{"formula": "cubic Cs2I6Nb", "sg": "Fm-3m", "xc": "SCAN+rVV10", "remark": "doubtful: a missing or small moment may come from starting with too little spin, or none", "density of states within about 0.2 eV of the Fermi level [states/eV per atom]": 1.147}